Calculated properties

trigonal ordered PtSe₀.₂₅S₁.₇₅ (P3m1), freestanding sheet, 1 monolayer; PBE+D3(BJ) (remark: doubtful); electron affinity χ 4.60 eV
zinc-blende CdTe (F-43m), (110) surface, 9.1 Å film; revPBE+D3; theoretical VBM–CBM gap 1.68 eV [measured: CdTe (F-43m): band gap 1.4 eV (p-type electrode)]